Calculated properties

| Crystal | Space group | Case | Theory | Remark | Result |
|---|---|---|---|---|---|
| Ti2CoN2 | I4/mmm | - | r2SCAN-L | doubtful | max. atomic spin moment m_s 0.745 μB |
| FeCuBi2O6 | R3 | - | HLE17 | not the ground state | max. atomic spin moment m_s 3.376 μB |
| NdPd₂Pb₂ | I4/mmm | - | mBEEF | not the ground state | max. atomic spin moment m_s 3.325 μB |
| RaMoF₆ | R3̄m | -2% biaxial strain in the (11-20) plane | r2SCANh | - | max. atomic spin moment m_s 1.712 μB |
| K₂NiPbO₄ | P2/m | spins alternating (010) planes | HISS | - | max. atomic spin moment m_s 1.781 μB |
| LaCmBr₃Cl₃ | P6̄ | +1.5% uniaxial strain along [11-20] | DFT (r2SCAN) | - | max. atomic spin moment m_s 6.539 μB |
| ZrCuAl | Imma | - | PBEsol+SOC | doubtful: a missing or small moment may come from starting with too little spin, or none | max. atomic spin moment m_s 0.000 μB |
| CrMn₂Cl₆ | C2/m | - | PBEsol+SOC | - | max. atomic spin moment m_s 4.437 μB; largest single-atom μ_orb (magnitude) 0.012 μB |
| KCdCrBr6 | P312 | +1% biaxial strain in the (0001) plane | PBEsol+SOC | - | max. atomic spin moment m_s 2.913 μB; largest single-atom μ_orb (magnitude) 0.018 μB |
| OsNiF₆ | R3̄ | - | hybrid DFT (HSE06) | - | max. atomic spin moment m_s 1.805 μB |
| NpPd2Si2 | I4/mmm | +1.2% biaxial strain in the (110) plane | DFT (PBEsol) | not the ground state; doubtful: the result may have an error that comes from the set-up or the analysis | max. atomic spin moment m_s 3.410 μB |
| Sr₂CuF₈ | C2/m | - | DFT (PBEsol) | - | max. atomic spin moment m_s 0.513 μB |
| RbCrVCl₆ | P312 | - | DFT (PBEsol) | - | max. atomic spin moment m_s 3.120 μB |
| Mg₂CoAs₂O₈ | P1̄ | - | MN12-SX | - | max. atomic spin moment m_s 2.758 μB |
| Cr2Ga2SeS5 | Cm | spins ferromagnetic | LDA+U | - | max. atomic spin moment m_s 2.937 μB |
| LiFeI₄ | P2/m | - | r2SCAN+rVV10 | - | max. atomic spin moment m_s 3.791 μB |